First-principles data

| formula | symmetry | theory | remark | relative total energy (Imm2 phase taken as zero) [meV per atom] |
|---|---|---|---|---|
| SnSi2 | P6/mmm | DFT-LDA | doubtful: it includes the strain energy of another functional's geometry | 261.4 |
| SiC | P-6m2 | DFT (PBE) | doubtful: it includes the strain energy of another functional's geometry | 629.1 |